First-principles data

Compound, Space group, Case, Theory, Remark, Smallest-magnitude principal value of the ¹³⁹La hyperfine tensor [MHz], Principal ¹³⁹La hyperfine coupling of second-largest magnitude [MHz], Lanthanum-139 principal hyperfine constant Azz (largest in magnitude) [MHz]
hexagonal lanthana, No. 164, "Hf_{La}-V_{O}, charge -3, spin 1, on the O site with 4 La at a mean 2.39 Å, about Cs symmetry, nucleus: La with 7 O at 2.36 to 2.79 Å, 3.69 Å from the atom with the most spin", HSE06, "hardly checked against measurements for such a metal; the ground state is unsure; the orbital term is left out, and may be large; the isotropic part lacks core polarization", 71.7, 71.8, 100